Pb3HgS4 [P1]
functional: r²SCAN
calculated bandgap: 1.03 eV

Ta$_4$IrCu$_3$Al$_4$ [Amm2], at 10 gigapascals
functional: GGA-PBEsol
N(E) within ~0.4 eV of E$_F$: 0.557 states/eV per atom

Pt$_4$S$_6$SeTe [P3m1]
functional: rev-vdW-DF2
volume: 19.2 Å³ per atom

Ba$_2$GeTe$_3$ [P$\bar{3}$m1], fixed Ba$_2$SnTe$_3$ cell
functional: PET-OMat-S (machine-learned potential)
bulk modulus B$_0$: 25 GPa